crystal	symmetry	method	NMOS DIBL [mV/V]	electron mobility along the channel [cm2/V·s]	1/τ_POP of channel electrons [per ps]	n-FET subthreshold swing [mV per decade]
ScAs3S6	R-3	HSE06	112	15.9	165.9	77